Simulation summary

- K2TlTaSe4 (I-42m), -2.4% biaxial strain in the (001) plane: HSE06 calculated VBM–CBM gap 2.9 eV
- HfPd5 (Cmmm): AM05 calculated VBM–CBM gap 0.0 eV
- 33R-silicon carbide, +3% biaxial strain in the (0001) plane, other dimensions held: PBEsol+D3(BJ) calculated VBM–CBM gap 1.7 eV; vs observed: unstrained SiC (33R, R3m): band gap 3.0 eV
- Mg3CdSe4 (Cmmm): PBEsol calculated VBM–CBM gap 0.7 eV
- Pb4HgS3Se2 (I4mm): rev-vdW-DF2 calculated VBM–CBM gap 0.0 eV
- TiNbC2 (P-6m2): HISS calculated VBM–CBM gap 0.0 eV
- Mg2SeTe (R-3m), -1.6% biaxial strain in the (0001) plane: HSEsol calculated VBM–CBM gap 1.0 eV
- CdBe4Te5 (I-4m2): mBEEF calculated VBM–CBM gap 2.3 eV
- Li2CdZnP2 (R3m): r2SCAN calculated VBM–CBM gap 1.5 eV
- GaAlBiSb (Cc), +3% shear strain between [001] and [010]: HSE06 calculated VBM–CBM gap 0.3 eV
- RbCsZn2AsP (C2/m): LDA calculated VBM–CBM gap 0.3 eV
- RbKPdBr4 (Pmmm), at 6 GPa: r2SCANh calculated VBM–CBM gap 2.0 eV